Computed values

At the PBE level, ZnCd₄S₄Se (space group Cm, No. 8) shows a reciprocal of the direction-averaged inverse hole effective mass of 0.326 m₀ and a ΔE_mix vs. Imm2 Cd₅S₄Se and Imm2 Zn₅S₄Se of 8.630 meV/atom. At the r2SCAN level, a neutral C vacancy (V_{C}) (site 2 of 3) in Si₂CGe (space group Cm, No. 8) (36-atom supercell, referenced to the pure elements) (remark: doubtful: it includes the strain energy of another functional's geometry) shows an E_f of 0.55 eV. According to r2SCAN, an AgInBi(100) slab (space group Imm2, No. 44) (4.8-Å-thick slab) has an average DOS within approximately ±0.2 eV of the Fermi level of 0.298 states/eV per atom. At the r2SCAN level, Au replacing Ag (Au_{Ag}) in silver subfluoride (Ag₂F) (space group P3̄m1, No. 164) (substituted fraction x = 1/18) shows an average DOS within approximately ±0.4 eV of the Fermi level of 0.110 states/eV per atom. According to HSE06@PBE, a neutral S antisite on the Se site (S_{Se}) in GeSiS₂Se₂ (space group C2, No. 5) (cell size N_atoms = 30) has a calculated max. energy gap near E_F of 2.520 eV and a calculated energy of the lowest unoccupied state relative to the highest occupied state of 2.520 eV. At the r2SCAN level, Ba2N (space group R-3m) (remark: doubtful: it includes the strain energy of another functional's geometry) shows an enthalpy of formation of -0.62 eV atom⁻¹. According to vdW-DF2, a LaNiBN(001) slab (space group P4/nmm, No. 129) (14.7-Å-thick slab) has an average DOS within approximately ±0.2 eV of the Fermi level of 0.518 states/eV per atom. According to rev-vdW-DF2, InAlTe2 (space group P-6m2) has a V/N of 33.8 Å³/atom. According to PBEsol, SiGe5N8 (space group Cc) has a calculated max. energy gap near E_F of 2.688 eV and a calculated energy of the lowest unoccupied state relative to the highest occupied state of 2.688 eV. According to LDA, SrNbO3 (space group P4/mbm) has an a-axis lattice constant of 5.605 Å, a c of 4.011 Å, a density of 6.024 g cm⁻³, an average nearest-neighbor distance of 2.128 Å and an avg. distance from Sr to its 12 NNs of 2.818 Å. According to LDA, a sheet of MoTe2 (space group P21/m) (1 layer) has an energy of cleavage of 0.24 J/m2. At the HSE06@PBE level, an InGaAlN₃(001) slab (space group P2₁, No. 4) (14.6-Å-thick slab) shows an ionisation energy of 6.92 eV. According to PET-OMat-S (machine-learned potential), MgZn3Ge2Si2N8 (space group P1) has a shear sound speed (polycrystalline) of 4.537 km/s and a Debye temperature Θ_D from the average sound velocity of 670.1 K. According to PBE, a neutral Y vacancy (V_{Y}) in rock salt yttrium monosulphide (space group Fm3̄m, No. 225) (cell size N_atoms = 32) has an average DOS within approximately ±0.4 eV of the Fermi level of 0.426 states/eV per atom. According to PBEsol, the neutral O self-interstitial (Oᵢ) in paramelaconite (Cu₄O₃) (cell size N_atoms = 28) has an average DOS within approximately ±0.4 eV of the Fermi level of 0.559 states/eV per atom, a spin polarization near the Fermi level of 1.02 % and a highest spin magnetic moment among all atomic sites of 0.195 μ_B. According to PBEsol, a neutral Pb vacancy (V_{Pb}) in PbSi₃C₄ (space group Pmm2, No. 25) (32-atom supercell, referenced to the pure elements) has an E_f of 2.47 eV. According to LDA, P substituting for Si (next to 4 Ge) in Ge2Si3 (space group C2/m) (1 in 18) has a calculated max. energy gap near E_F of 0.427 eV and a calculated energy of the lowest unoccupied state relative to the highest occupied state of 0.000 eV. According to r2SCAN, Al replacing Sn (Al_{Sn}) in ordered Sn₀.₁₂₅Si₀.₈₇₅ (space group Amm2, No. 38) (substituted fraction x = 1/4) has an a-axis lattice constant of 3.901 Å, a b of 7.881 Å, a c of 11.18 Å, a mean dopant–neighbour distance over the 4 closest atoms of 2.412 Å and a relative change in mean atomic volume of -1.165 %. According to PBEsol, a full-Heusler MnNi₂Al(110) slab (4.0-Å-thick slab) has an E_surf of 2.04 J/m2. According to PBEsol, a neutral Al vacancy (next to 2 As and 2 P) in Al4PAs3 (space group Amm2) (32-atom cell) (remark: doubtful) has a cell spin magnetic moment of 0.440 μ_B and a highest spin magnetic moment among all atomic sites of 0.048 μ_B. At the PBEsol level, a neutral Cr-on-Cu antisite in CuCrS2 (space group R3m) (28-atom cell) shows an average nearest-neighbor outward relaxation at the defect site of 0.004 Å and a maximum host-atom displacement Δr_max of 0.056 Å. At the r2SCAN level, a (110) film of Cs2WCl6 (about 7 Å thick, with Br for the outermost Cl) shows a work function φ of 4.34 eV. At the PBE level, a neutral Na interstitial in NaLiTaNbO6 (space group C2) (30-atom cell) shows a cell spin magnetic moment of 1 μ_B and a highest spin magnetic moment among all atomic sites of 0.303 μ_B. At the PBE level, a neutral Sb antisite on the As site (Sb_{As}) in CuAu-I-type GaAs₀.₅Sb₀.₅ (32-atom supercell, referenced to the pure elements) (remark: doubtful: it includes the strain energy of another functional's geometry) shows an E_f of 0.50 eV.